Computed values

| crystal | space group | system | functional | remark | result |
|---|---|---|---|---|---|
| rhombohedral AuPd2Sn2Sb | No. 166 | on the lattice of AuIn2Sn2Sb | DFT-HSE06 | doubtful | density of states within about 0.2 eV of the Fermi energy 0.424 states/eV per atom |
| cubic Sr2LuFeO6 | No. 225 | - | MACE-MPA-0 (machine-learned potential) | not the ground state | lowest q = 0 optical phonon frequency ν_opt (minus sign if imaginary) -122.6 1/cm |
| tetragonal TiTa3 | No. 123 | - | DFT (LDA) | - | theoretical band gap E_g 0.0 eV |
| tetragonal AgMg2AlSe4 | No. 121 | - | DFT-r2SCAN | - | theoretical smallest direct gap 2.462 eV |
| trigonal CaAg2Te2 | No. 164 | - | DFT-HSE06 | - | E_form -0.8 eV atom⁻¹ |
| CdAu2GeS2Se2 | C2 | - | DFT-PBEsol | - | bulk modulus K 19 GPa |
| tetragonal SrCa2Al | No. 123 | - | HSE12s | - | average volume per atom 38 Å3/atom |
| tetragonal LiBaSb | No. 129 | - | PET-MAD-S 1.6 (machine-learned potential) | - | bulk modulus K 31 GPa |
| Ra2SeF2 | I4/mmm | - | DFT-r2SCAN | - | theoretical smallest direct gap 3.279 eV |
| orthorhombic KNaMgSiS4 | No. 23 | - | DFT-r2SCAN | - | direction-averaged hole mass m_h (harmonic mean) 1.240 m_e; maximum phonon frequency at Γ (simulation cell) 517.4 1/cm |
| tetragonal PdNiSn4 | No. 123 | - | PBEsol+DMFT | - | largest screened d-shell local moment in the paramagnetic phase 0.056 μB; maximum instantaneous local moment of a d shell 0.962 μB; quasiparticle mass enhancement 1.083 |
| cubic PdIn2 | No. 225 | - | BEEF-vdW | - | average volume per atom 23 Å3/atom |